Calculated properties

In7Ge3 [I-4m2]
functional: DFT (r2SCAN)
cell volume per atom: 28.2 Å³ per atom

MoS3 [R-3]
functional: rev-vdW-DF2
cell volume per atom: 20.3 Å³ per atom

VZnC [#156]
functional: DFT (r2SCAN)
cell volume per atom: 11.3 Å³ per atom

Mn4Ni2As [#123]
functional: DFT (r2SCAN)
cell volume per atom: 14.8 Å³ per atom

CoMnO3 [R-3]
functional: r²SCAN+U
cell volume per atom: 9.7 Å³ per atom

MoGe3P5 [#2]
functional: r²SCAN+rVV10
cell volume per atom: 18.0 Å³ per atom

Al2RhO5 [#15]
functional: DFT (r2SCAN)
cell volume per atom: 9.4 Å³ per atom

TiTa3N6 [#12]
functional: DFT (r2SCAN)
cell volume per atom: 12.2 Å³ per atom

AlSI [Pca21]
functional: rev-vdW-DF2
cell volume per atom: 30.6 Å³ per atom

Rb2K2ZrPo4 [#81]
functional: DFT (r2SCAN)
cell volume per atom: 48.0 Å³ per atom

LaVMnB6 [#44]
functional: DFT (r2SCAN)
cell volume per atom: 9.9 Å³ per atom

Pt4Si [Cmmm]
functional: DFT (r2SCAN)
cell volume per atom: 15.4 Å³ per atom